DFT results

[HSE06] alpha-Al₂O₃ (R-3c, rhombohedral), defect pair of a hafnium-for-aluminum substitution and a vacant aluminum site, charge -3, spin 1/2, about C1 symmetry, nucleus: Al with 6 O at 1.85 to 2.01 Å, 3.62 Å from the atom with the most spin (remark: the isotropic part lacks core polarization): smallest-magnitude principal value of the ²⁷Al hyperfine tensor = 28.7 MHz, aluminum-27 A-tensor principal value ranked second by magnitude = 28.9 MHz, aluminum-27 A-tensor principal value with the largest magnitude = 33.3 MHz
[HSE06] 2H-AlN, defect pair of a boron-for-aluminum substitution and a vacant nitrogen site, charge +2, spin 1/2, about Cs symmetry, nucleus: Al with 3 N at 1.82 to 1.83 Å, 3.45 Å from the atom with the most spin (remark: the isotropic part lacks core polarization): smallest-magnitude principal value of the ²⁷Al hyperfine tensor = -1.91 MHz, aluminum-27 A-tensor principal value ranked second by magnitude = -2.07 MHz, aluminum-27 A-tensor principal value with the largest magnitude = 18.7 MHz